Simulation summary

| Crystal | Space group | Case | Method | Remark | Result |
|---|---|---|---|---|---|
| Ti3Cu4Si2 | P-62m | - | vdW-DF2 | - | N(E) within ~0.4 eV of E_F 0.555 states/eV per atom |
| intermetallic Pt2InGa3 | Pn-3m, no. 224 | - | PBEsol | - | volume per atom 18.5 Å^3/atom |
| intermetallic FeCo2Ni | R3m, no. 160 | Ni-site Ga (Ga_Ni), x_Ga = 25% | optB88-vdW | - | N(E) within ~0.4 eV of E_F 1.121 states/eV per atom; spin polarization near the Fermi level -37.92 %; net μ_spin per cell 22.82 μB; maximum local spin moment 2.254 μB |
| intermetallic V2Zn3HgGa2 | Fmmm, no. 69 | - | r²SCAN+SOC | - | volume per atom 14.7 Å^3/atom |
| FeZrBr6 | C2/m | Cr substituting for Fe, 1 in 4 | LDA | doubtful | net μ_spin per cell 0.327 μB; maximum local spin moment 3.416 μB |
| intermetallic PdAuAg6 | P-6m2, no. 187 | Au-site Zn (Zn_Au), substitution level 1/6 | LDA | - | N(E) within ~0.4 eV of E_F 0.276 states/eV per atom |
| intermetallic IrRhZnSn | F-43m, no. 216 | - | r2SCAN | - | calculated band gap E_g 0.00 eV |
| LaTa2Ir2 | I4/mmm | neutral La-on-Ta antisite, 25-atom cell | r²SCAN+SOC | - | N(E) within ~0.4 eV of E_F 0.571 states/eV per atom |